compound  space group  system  theory  mean radial displacement of the defect's first coordination shell (positive outward) [angstrom]  largest displacement magnitude among host-lattice atoms [angstrom]
As2 Ga1 In6 Sb5  Cm, no. 8  neutral Sb-on-As antisite defect (next to 1 Ga and 3 In), 42 atoms per supercell  r²SCAN  0.138  0.145
O2 Si1  Im-3m, no. 229  neutral O vacancy defect (site 1 of 2), 24 atoms per supercell  HSE06  -0.212  0.212
Bi2 Ge2 Te5  P1, no. 1  neutral Bi-on-Te antisite defect (site 5 of 10), 36 atoms per supercell  PBEsol  -0.076  0.260
Hf2 Se3 Ta1 Te3  P3m1, no. 156  neutral Se vacancy defect (site 2 of 3), 36 atoms per supercell  r²SCAN+D3(BJ)  -0.010  0.030
Mo6 Nb1  R-3, no. 148  neutral Mo-on-Nb antisite defect, 35 atoms per supercell  r²SCAN  -0.019  0.025
Cu4 Mg1 Pt1  F-43m, no. 216  neutral Cu vacancy defect, 24 atoms per supercell  r²SCAN  -0.106  0.126
La1 Na1 O6 Ti2  R3, no. 146  neutral Ti vacancy defect (site 1 of 2), 40 atoms per supercell  r²SCAN  0.036  0.401
V2CS  R-3m  neutral S vacancy, 28-atom cell  r²SCAN  0.011  0.067
Zn2SnSi2O8  C2/m  neutral O vacancy (site 3 of 4), 26-atom cell  r²SCAN  -0.258  0.258
LiSrBi  Pnma  neutral Bi vacancy, 24-atom cell  r²SCAN  0.049  0.142
Al1 Fe1 Hf1 Pd1  I-4m2, no. 119  neutral Al-on-Pd antisite defect, 32 atoms per supercell  PBEsol  0.017  0.045
Ir1 Mo1 Ti1 Zr1  F-43m, no. 216  neutral Ti-on-Ir antisite defect, 32 atoms per supercell  r²SCAN  0.053  0.059
Sb1 Ta1 Ti2  P4$_{2}$/mmc, no. 131  neutral Ta-on-Sb antisite defect, 32 atoms per supercell  r²SCAN  -0.053  0.072
Ag2 Ru1 Zn5  Fmmm, no. 69  neutral Ag vacancy defect, 32 atoms per supercell  r²SCAN  -0.060  0.230
In2PAs  Pm  neutral As vacancy (site 1 of 3), 24-atom cell  r²SCAN  -0.182  0.549
B3 H8 K1  Cmcm, no. 63  neutral K vacancy defect, 72 atoms per supercell  r²SCAN  -0.010  0.126